Calculations on cubic double perovskite strontium aluminum tantalate (ion: H, by: interstitial, directions: 3) with r2SCAN (on a learned potential's structures, which DFT didn't relax again where its forces were small, with any size correction from that potential's own relaxations) (remark: here with no correction for the supercell's size) yield an E_m (H_i, 3D) of 0.61 eV.
With r²SCAN, we obtain for Ti35VBeGe35 (#1) a modulus of elasticity in shear of 79 GPa and an elastic modulus (E) of 199 GPa.